Simulation summary

formula, space group, system, theory, remark, result
gas-phase ion-pair formation e⁻ + SiPhF3 → SiF3⁻ + Ph⁺ + e⁻, -, -, r2SCAN-D4//ωB97X-D3(BJ), not checked against measurements, thermochemical reaction threshold ΔE(0 K) 10.44 eV
Ru(0001) slab with an ordered (2×2) overlayer of O adatoms in threefold hcp positions (¼ monolayer), -, "Ga atom (bonded to 3 C, and to O of the surface) of intact adsorbed GaMe3, coverage 0.99 per nm²", r2SCAN+rVV10, "at best metastable, as a reacted form is lower", length of the shortest gallium–carbon bond 1.97 Å; longest Ga-C bond distance 2.03 Å; Ga–O(surf) bond length 2.12 Å; height z (z = 0 at the top heavy atom of the adsorbate-free surface) 2.1 Å
"pyridine adsorbed on hydroxylated α-Al2O3(0001), with 15.3 bridging OH per nm²", -, "coverage 0.73 per nm², intact", rev-vdW-DF2//r2SCAN+rVV10, not checked against measurements, binding energy to the surface (negative if bound) -0.57 eV
"bare Si0.5Ge0.5(100), with buckled dimers (p(2×2)) versus amorphous SiO2 with 4.1 OH per nm²", -, "initial uptake of GeCl4 with no inhibitor, precursor at 10 Pa", transition-state theory on r2SCAN+rVV10 (no better than guessing on published processes), "this method missed its lab check on sticking probabilities; first steps on ideal surfaces, not a film's selectivity; one patch of a glass that a learned potential made; the reference surface relaxed to a lower form; the slab has a lower form; this approach missed its lab check on selectivity; uptake on SiO2 may be too high", log10 of the uptake rate on bare SiGe over that on SiO2 (400 °C) 5.3; log10 of the uptake rate on bare SiGe over that on SiO2 (500 °C) 4.8; log10 of the uptake rate on bare SiGe over that on SiO2 (600 °C) 4.3
amorphous InGaZnO_x (In/Ga/Zn molar ratio 2/1/2), -, "O atom (neighbours In at 2.09 Å (which has 5 O), In at 2.12 Å (4 O), In at 2.23 Å (6 O), In at 2.47 Å (7 O); 2.52 Å from the defect) at an O vacancy (charge 0; the missing O was bonded to 3 In; nearest metals In at 1.8 Å, In at 1.9 Å, In at 2.5 Å, In at 3.2 Å and Zn at 3.5 Å), 1 eV broadening, energy scale calibrated to ZnO's measured peak", r2SCAN with half a core hole, not checked against measurements; a learned potential made the glass, "maximum cross-section σ_max of the 1st of 3 O K-edge absorption peaks 1.17 Mb; absolute height of the 2nd of 3 peaks in the oxygen K-edge absorption spectrum 0.80 Mb; O K-edge XAS peak height (absolute cross section, 3rd of 3 peaks) 0.46 Mb"
"amorphous MoO3 with an OH density of 4.1 nm⁻², as a model of native Mo oxide", -, "reaction Mo(NtBu)2(NMe2)2 → Mo(NtBu)2(NMe2)* + NMe2* (Mo(NtBu)2(NMe2)2 = bis(tert-butylimido)bis(dimethylamido)molybdenum), 1.46 nm² cell, gas at 10 Pa", transition-state theory on optB88-vdW//r2SCAN+rVV10, "r2SCAN+rVV10 missed its lab check on sticking probabilities; an electron probably moves on adsorption; from a constrained structure, not a true saddle; its electronic state is in doubt; one patch of a glass that a learned potential made; the adsorbed molecule is an ion; with estimated vibrations", "log k (base 10, k in s⁻¹) for the surface reaction from the adsorbed state at 250 °C 1.7"
Ag, Fm-3m, "γ-line for a rigid shift of 1/6[11-2] on the (111) plane, under 2% compressive biaxial strain in the plane", LDA on r2SCAN geometries, not checked against measurements, "γ_usf with in-plane atomic positions held fixed and relaxation along the plane normal 113 mJ/m²; γ-surface energy at the full slip vector, atoms relaxed only perpendicular to the slip plane 23.0 mJ/m²"
amorphous InGaZnO_x (In/Ga/Zn molar ratio 2/1/1), -, "O atom (bonded to 2 In, 1 Ga and 1 Zn; 3.84 Å from the defect) at interstitial H (charge -1; as H on metal; nearest metals In at 1.8 Å, Ga at 2.6 Å, Zn at 2.7 Å, Zn at 2.7 Å and In at 2.7 Å)", r2SCAN meta-GGA, "not checked against measurements; a learned potential made the glass; usually not the lowest form at this charge; includes a lasting rearrangement of the glass; without the cell's charged background, about 0.2 eV higher per unit of positive charge; with the core hole its sign may differ", "O 1s binding energy shift in the initial-state approximation, relative to the O mean in the pristine film -0.20 eV; O 1s binding energy shift in the initial-state approximation, relative to the same atom without the defect -0.03 eV"